Calculated properties

alpha-gallia in R-3c, No. 167 | hybrid DFT (HSE06) | computed minimum direct band gap 4.313 eV; vs observed: smallest direct gap 5.32 eV (corundum)